Computed values

According to r2SCAN, BaSn2 (Fd-3m, No. 227) has an E_f of -0.6 eV atom⁻¹. At the LDA level, Ti2GeSSe5 (P3m1) shows an E_f of -0.8 eV atom⁻¹. According to r2SCAN, Cr3Si-type Mo3Sn has an E_f of 0.1 eV atom⁻¹. According to PBEsol, ZrTiPt (Imma) has an E_f of -0.8 eV atom⁻¹. According to PBEsol, Pt3Ge2 (Cmcm, No. 63) has an E_f of -0.5 eV atom⁻¹. At the HSE06 level, ZrCo5 (F-43m, No. 216) shows an E_f of -0.2 eV atom⁻¹. At the PET-MAD-S 1.6 (machine-learned potential) level, Ca2HfZrSb4 (P2/m) shows an E_f of -0.9 eV atom⁻¹. According to HSE06, LaY3O (P4/mmm, No. 123) has an E_f of -1.1 eV atom⁻¹. According to PBEsol, LaCuSeTe (R-3m) has an E_f of -1.1 eV atom⁻¹. At the LDA level, AgBa2ReO6 (Fm-3m, No. 225) (remark: doubtful: it includes the strain energy of another functional's geometry) shows an E_f of -2.3 eV atom⁻¹. At the BEEF-vdW level, Ba2CoGa (R3m, No. 160) shows an E_f of -0.1 eV atom⁻¹. At the LDA level, Ti2Mo2Rh (I4/mmm, No. 139) (remark: doubtful: it includes the strain energy of another functional's geometry) shows an E_f of -0.5 eV atom⁻¹. According to HSE06, ZrNi4Ga (F-43m) (remark: doubtful: it includes the strain energy of another functional's geometry) has an E_f of -0.4 eV atom⁻¹. At the PET-MAD-S 1.6 (machine-learned potential) level, Au2CuPd2Sn (R3m, No. 160) shows an E_f of -0.1 eV atom⁻¹. At the optB86b-vdW level, In3Al2GaP5Bi (Cm, No. 8) (remark: doubtful: it includes the strain energy of another functional's geometry) shows an E_f of -0.2 eV atom⁻¹. At the vdW-DF3-opt1 level, BaIn2Se2Te2 (Cccm, No. 66) shows an E_f of -0.9 eV atom⁻¹. According to LAK, ordered Hg0.2Zn0.8Se0.8Te0.2 (Imm2, No. 44) (remark: doubtful: it includes the strain energy of another functional's geometry) has an E_f of -0.7 eV atom⁻¹. According to r2SCAN, Ta2Nb4Mo3W3 (I4/mmm) has an E_f of -0.1 eV atom⁻¹. According to PET-OMAD-S (machine-learned potential), Y2SiTe (P4/mmm) has an E_f of -1.1 eV atom⁻¹. According to r2SCAN, TaZr3C2N2 (Cmmm, No. 65) has an E_f of -1.4 eV atom⁻¹. According to HSE06, Cd5Cu (Pmmm, No. 47) has an E_f of 0.0 eV atom⁻¹. According to HSE06, WS3 (P4/ncc, No. 130) (remark: doubtful: it relaxed to a cell whose proportions differ from the given one's by over 8%) has an E_f of -0.3 eV atom⁻¹. At the r2SCAN+D4 level, Cs2LaBiS4 (P2/m, No. 10) (remark: doubtful: it includes the strain energy of another functional's geometry) shows an E_f of -1.6 eV atom⁻¹. According to MACE-MPA-0+D3(BJ) (machine-learned potential), K2NaRhI4Br2 (C2/m, No. 12) has an E_f of -1.3 eV atom⁻¹.